Computed values

compound & system & method & remark & result \\
\hline
a free-standing (101) film of 8 cation layers cut from polar orthorhombic (Pca21) HfO2 & polar axis c, with 3 × (O replaced by NH) on each face per 36 Å² cell & HSE06 on r2SCAN+rVV10 geometries & not checked against measurements; it may have no barrier to the lower form; sensitive to the arrangement of H; only metastable; the k-mesh can miss a band edge & ionisation energy (polarization's positive face) 4.16 eV; ionisation energy (polarization's negative face) 6.13 eV; electron affinity (polarization's positive face) 0.91 eV; electron affinity (polarization's negative face) 2.87 eV; calculated band gap (counting any surface states) 3.26 eV \\
isolated slab with 5 metal-atom layers built from bulk P42/nmc ZrO$_2$ in the (101) orientation & H$_2$O adsorbed on both surfaces at 3 per 45 Å² each, indexed to lattice parameters 3.6, 3.6 and 5.2 Å & r2SCAN+rVV10 & not checked against measurements; sensitive to the arrangement of H; the k-mesh can miss a band edge & ionisation energy (mean of both faces) 6.51 eV; electron affinity (mean of both faces) 1.76 eV; calculated band gap (counting any surface states) 4.75 eV \\
freestanding Hf$_{0.5}$Zr$_{0.5}$O$_2$ membrane with (100) faces and 3 cation layers, derived from the monoclinic P21/c polymorph & bare, with alternating planes of hafnium and zirconium & one-shot HSE06 on r2SCAN+rVV10 orbitals and geometries & not checked against measurements; it may have no barrier to the lower form; only metastable; the k-mesh can miss a band edge & ionisation energy (face with the higher vacuum level) 7.62 eV; ionisation energy (face with the lower vacuum level) 6.47 eV; electron affinity (face with the higher vacuum level) 3.32 eV; electron affinity (face with the lower vacuum level) 2.17 eV; calculated band gap (counting any surface states) 4.30 eV \\